When a neutral Ir vacancy in Ca2Ir3Si (R-3m) (24-atom cell) is calculated with HSE, the DOS within ~0.4 eV of EF is 0.364 states/eV per atom.
We ran r²SCAN on Ir substituting for Co in C15 TaCo2 (Fd-3m) (1 in 16) and found that its DOS within ~0.4 eV of EF is 0.998 states/eV per atom, its spin polarisation in the vicinity of the Fermi level is 0.30 %, its net spin magnetic moment per cell is 24.68 μ_B and its largest on-site spin moment is 1.604 μ_B.
When substitutional indium on the zinc site (In(Zn)) in tetragonal AuCu3Zn4 (P4/mmm) (site fraction 1/16) is calculated with r2SCAN+SOC, the DOS within ~0.4 eV of EF is 0.235 states/eV per atom.
We ran WC on HfTiIr4Zn2 (P4/mmm) (remark: doubtful) and found that its DOS within ~0.4 eV of EF is 0.218 states/eV per atom.